## RuO(Me-amd) adsorbed on Ru(10-15), Me-amd: N,N'-dimethylacetamidinate
rev-vdW-DF2 results
shortest bond from adsorbate Ru to surface Ru: 2.53 Å
shortest bond from adsorbate N to surface Ru: 2.09 Å
shortest bond from adsorbate C to surface Ru: 2.11 Å
shortest bond from adsorbate O to surface Ru: 1.97 Å
longest C-N bond length within the adsorbate: 1.48 Å
C-C bond length within the adsorbate: 1.51 Å